Simulation summary

Within HSE06 on r2SCAN+rVV10 geometries, a slab model of the orthorhombic Pbcn Hf0.5Zr0.5O2 (010) surface (free-standing, 6 cation layers) (2 H2O adsorbed on each side of the slab per 26 Å² cell, Hf and Zr on alternating planes, indexed to a 4.9 × 5.7 × 5.2 Å bulk cell) (remark: not checked against measurements; it may have no barrier to the lower form; sensitive to the arrangement of H; only metastable) is found to have a magnitude of the vacuum-level offset between the two faces of 0.58 eV and a change in ionization potential relative to the bare film (from the bulk VBM, averaged over both surfaces) of -1.27 eV.
Within r2SCAN on r2SCAN+rVV10 geometries, an isolated slab of 6 cation layers cleaved from bulk α-Ga2O3 (corundum, R-3c) along the (0001) plane (indexed in a 5.0 × 5.0 × 13.4 Å basis, double-sided H2O adsorption, 1 per side per 22 Å² cell) (remark: not checked against measurements; sensitive to the arrangement of H) is found to have a magnitude of the vacuum-level offset between the two faces of 0.01 eV.